Computed values

| Formula | Symmetry | Theory | Wavelength (dip in reflectance) [nm] | Reflectance (dip in reflectance) [%] |
|---|---|---|---|---|
| NbNiPt5 | P4/mmm | r2SCAN | 690 | 53 |
| K3Ag | Fm-3m | r2SCAN | 390 | 36 |
| Sc6IrCu5 | Cmmm | r2SCAN | 470 | 30 |
| SrCaZn2 | Fm-3m | r2SCAN | 700 | 52 |
| Sc6PSe2S3 | C2/m | r2SCAN | 480 | 10 |
| Y3Ni2Si4 | C2/m | r2SCAN | 490 | 33 |
| YAl | Pm-3m | r2SCAN | 460 | 58 |
| Hf5Ru4Ir | P4/mmm | r2SCAN | 470 | 44 |